Compound; Symmetry; Theory; Result
GaAgMg; Immm, orthorhombic; r2SCAN, with independent particles; "thin-film extinction coefficient (k) at λ = 193 nm 1.54; n_film(193 nm) 0.64"
lead cobalt tungstate; C2/m, monoclinic; r2SCAN+U; net magnetic moment μ 0.00 μB/atom